First-principles data

r2SCAN+rVV10 run on tetragonal Ba2RhBiN (P4/mmm) finished: electrons per atom (filled shells, Ba 5p) = 6.0, band centre from the Fermi level (filled shells, Ba 5p) = -13.53 eV, electrons per atom (filled shells, Rh 4d) = 7.9, band centre from the Fermi level (filled shells, Rh 4d) = -2.23 eV, electrons per atom (filled shells, Bi 6s) = 1.8, band centre from the Fermi level (filled shells, Bi 6s) = -10.11 eV
r2SCAN run on orthorhombic LaY3Al2 (Pmc2_1) finished: electrons per atom (filled shells, Al 3p) = 2.4, band centre from the Fermi level (filled shells, Al 3p) = -1.54 eV
r2SCAN run on monoclinic Rb3Sr(PO4)2 (C2/m) finished: electrons per atom (filled shells, Rb 4p) = 6.0, band centre from the valence band top (filled shells, Rb 4p) = -8.85 eV, electrons per atom (filled shells, P 3p) = 1.0, band centre from the valence band top (filled shells, P 3p) = -4.46 eV, electrons per atom (filled shells, O 2p) = 5.1, band centre from the valence band top (filled shells, O 2p) = -2.27 eV
r2SCAN run on NASICON-type TlTi2(PO4)3 finished: electrons per atom (filled shells, Tl 6s) = 2.0, band centre from the valence band top (filled shells, Tl 6s) = -1.80 eV, electrons per atom (filled shells, Tl 6p) = 0.4, band centre from the valence band top (filled shells, Tl 6p) = -3.14 eV, electrons per atom (filled shells, Ti 3d) = 1.9, band centre from the valence band top (filled shells, Ti 3d) = -4.07 eV